Computed values

* AgTlI2 (I4/mcm), at 4 gigapascals: DFT-HSE06 change in volume -14.29 %
* GeSiC2 (P-6m2), at 4.5 GPa: r2SCAN+D3(BJ) change in volume -10.66 %
* Na2MgSnSe4 (I-4), at 1.5 gigapascals: DFT-r2SCAN change in volume -7.713 %
* MgCuZnCdSe4 (I-4), at 2 gigapascals: DFT-r2SCAN change in volume -3.166 %
* IrIn6 (P4/mmm), at 1 GPa: DFT-r2SCAN change in volume -1.634 %
* PbSnSSe (R3m), at 4.5 gigapascals: DFT-r2SCAN change in volume -6.973 %
* Sb4Se3 (R-3m), at 1 gigapascals: rVV10 change in volume -2.423 %
* ZnS (P63mc), at 5 GPa: DFT-r2SCAN change in volume -5.471 %